[HSE06 ΔSCF] a-Al2O3 on a-InGaZnO4, added S atom (bonded to 1 O at 1.64 Å and 2 Al at 2.35 to 2.45 Å; 5.6 Å into the amorphous Al2O3 from the interface) at an O vacancy with added S (charge +2; 5.6 Å into the amorphous Al2O3 from the interface) in a stack (remark: atoms' shifts narrowly missed their lab check; one small model of the interface; includes a wider rearrangement of the stack): core-level S 2p3/2 binding energy (on a scale that puts the mean O 1s line of the amorphous Al2O3 at 531 eV, calibrated to one measured line of each element) = 164.60 eV
[PBEsol ΔSCF on HSE06 geometries] a-Al2O3 on a-InGaZn4O7, added S atom (bonded to 2 Zn at 2.24 to 2.26 Å, 1 Al at 2.29 Å and 1 Ga at 2.31 Å; 0.1 Å into the amorphous Al2O3 from the interface) at an O vacancy with added S (charge 0; 0.1 Å into the amorphous Al2O3 from the interface) in a stack (remark: atoms' shifts narrowly missed their lab check; one small model of the interface; includes a wider rearrangement of the stack): core-level S 2p3/2 binding energy (on a scale that puts the mean O 1s line of the amorphous Al2O3 at 531 eV, calibrated to one measured line of each element) = 161.93 eV